- Ag2GeSeTe2 (space group Cm), B substituting for Ge, 1 in 6: HSE06 hybrid DFT calculated largest spacing between adjacent energy levels near the Fermi level 0.596 eV, calculated HOMO-LUMO gap 0.000 eV
- Pd7 Sc3 (space group P-1, triclinic), Cd<sub>Pd</sub> center (site 4 of 4), 1 in every 21 substituted: GGA-PBEsol energy of substitution 0.5 eV
- Mg2CdZnSe4 (space group Cm), (010) surface, 4.2 Å film: HSE06 hybrid DFT calculated bandgap 3.6 eV
- (010)-oriented Al1 Ga3 Pt2 Sc2 surface (space group Cm, monoclinic), 10.5 Å slab: SevenNet-0 (machine-learned potential) surface energy σ 1.1 J/m2
- LN-type ZnSnO<sub>3</sub>, Cd<sub>Sn</sub> center, 1 in every 8 substituted: optB88-vdW total spin moment m<sub>s</sub> of the cell 1.999 μ_B, largest atomic spin magnetic moment 0.183 μ_B
- cubic BaSnO<sub>3</sub> (space group Pm-3m, cubic), Nb<sub>Ba</sub> center, 1 in every 8 substituted: GGA-PBEsol cell parameter a 4.154 Å, atomic volume change ΔΩ/Ω<sub>0</sub> 2.314 %
- As1 Ba2 In1 Sn1 (space group P2<sub>1</sub>/m, monoclinic): r2SCAN meta-GGA formation energy -0.9 eV atom⁻¹
- PtTa2S6 (space group C2/m), Br substituting for S (site 2 of 3), 1 in 18: r2SCAN meta-GGA density of states N(E) averaged over approximately E<sub>F</sub> ± 0.4 eV 0.134 states/eV per atom
- (010)-oriented Ag2 Se3 Sn1 surface (space group Fdd2, orthorhombic), 19.2 Å slab: DFT-LDA E<sub>vac</sub> − E<sub>VBM</sub> 5.4 eV
- C12 Ca1 (space group P6/mmm, hexagonal), freestanding sheet, 1-layer-thick film: rev-vdW-DF2 density of states N(E) averaged over approximately E<sub>F</sub> ± 0.2 eV 0.192 states/eV per atom
- Bi2 Ge1 Te4 (space group R-3m, rhombohedral): HSEsol calculated largest spacing between adjacent energy levels near the Fermi level 0.999 eV, calculated HOMO-LUMO gap 0.999 eV; vs experiment: band gap 0.18 eV
- Au2 Cu3 Pd3 (space group Cmmm, orthorhombic): OFR2 (remark: doubtful: it includes the strain energy of another functional's geometry) formation energy -0.1 eV atom⁻¹
- O5 Sr1 V2 (space group P2<sub>1</sub>/m, monoclinic), Na<sub>Sr</sub> center, 1 in every 4 substituted: r2SCAN meta-GGA cell parameter a 5.072 Å, length of lattice vector b 3.666 Å, unit cell dimension c 11.23 Å, avg. dopant–NN distance (8 neighbors) 2.575 Å, atomic volume change ΔΩ/Ω<sub>0</sub> -1.794 %
- Ir1 La6 Te2 (space group P31m, trigonal), P<sub>Te</sub> center, 1 in every 6 substituted: HSE06 hybrid DFT energy of substitution 0.7 eV
- (101)-oriented In1 Ru4 Sc5 surface (space group P4/mmm, tetragonal), 9.4 Å slab: GGA-PBEsol calculated bandgap 0.0 eV
- CaTiF6 (space group C2/m), (100) surface, 4.1 Å film: HSE06 hybrid DFT calculated lowest direct band-gap energy E<sub>dir</sub> 6.908 eV
- Ge1 Te1, Se<sub>Te</sub> center in a sheet, 25% Se-doped: DFT-LDA (remark: doubtful) E<sub>vac</sub> − E<sub>CBM</sub> 3.9 eV
- (110)-oriented Au2 Ba8 P1 surface (space group C2/m, monoclinic), 15.9 Å slab: MS-PBEl WF 2.1 eV
- Sr3Si5 (space group P31m): HSE06 hybrid DFT density of states N(E) averaged over approximately E<sub>F</sub> ± 0.4 eV 0.259 states/eV per atom
- Ca1 Fe2 Si2 (space group I4/mmm, tetragonal): HSE12s calculated bandgap 0.0 eV
- (100)-oriented As4 Ge1 Sn1 Zn2 surface (space group I-4, tetragonal), 11.5 Å slab: HSEsol E<sub>vac</sub> − E<sub>VBM</sub> 5.4 eV
- kagome-staircase Ni<sub>3</sub>V<sub>2</sub>O<sub>8</sub>, Ga<sub>V</sub> center, 1 in every 4 substituted: r2SCAN meta-GGA cell parameter a 5.778 Å, length of lattice vector b 11.31 Å, unit cell dimension c 8.227 Å, avg. dopant–NN distance (4 neighbors) 1.874 Å, atomic volume change ΔΩ/Ω<sub>0</sub> -1.865 %
- Ga4 S2 Se1 Te1 (space group Cm, monoclinic): PBE0 median of the optical transition energies 6.280 eV
- La5 Sb6 Y1 (space group C2/m, monoclinic), V<sub>Sb</sub> (q = 0) center (site 1 of 2), supercell size: 36 atoms: r²SCAN+SOC density of states N(E) averaged over approximately E<sub>F</sub> ± 0.4 eV 0.271 states/eV per atom
- Mg2Ga (space group P63/mmc), (0001) surface, 7.2 Å film: HSE12 (remark: doubtful: it includes the strain energy of another functional's geometry) surface energy σ 0.6 J/m2
- (110)-oriented cubic UNi<sub>2</sub>Sn surface, 4.5 Å slab: DFT-LDA calculated bandgap 0.0 eV
- Cu1 Rh3 (space group P-6m2, hexagonal), V<sub>Rh</sub> (q = 0) center (next to 3 Cu and 9 Rh), supercell size: 36 atoms: GGA-PBEsol (remark: doubtful: the average over energy may be far from the value at the Fermi level itself, and can even change the other way) density of states N(E) averaged over approximately E<sub>F</sub> ± 0.4 eV 1.437 states/eV per atom
- Cl1 Cs1 F6 (space group R-3, rhombohedral), Li<sub>i</sub> (q = 0) center, supercell size: 24 atoms: RS-DDH calculated largest spacing between adjacent energy levels near the Fermi level 5.324 eV, calculated HOMO-LUMO gap 5.324 eV, total spin moment m<sub>s</sub> of the cell 1 μ_B, largest atomic spin magnetic moment 0.526 μ_B
- Ta2BSe2 (space group R-3m), sheet, 2 layers: HISS calculated bandgap 0.0 eV
- Al6 Ba1 Pt1 (space group P4/mmm, tetragonal), V<sub>Al</sub> (q = 0) center (5-fold site), supercell size: 32 atoms: mTASK density of states N(E) averaged over approximately E<sub>F</sub> ± 0.4 eV 0.284 states/eV per atom
- (010)-oriented Bi2 Fe1 O6 Sn1 surface (space group P2<sub>1</sub>/c, monoclinic), 6.0 Å slab: PBEsol+U magnetic moment 0.4 μ_B/atom
- Pb6Se5Te (space group C2/m): DFT-LDA (remark: doubtful) orientationally averaged effective hole mass (harmonic average) 0.121 m0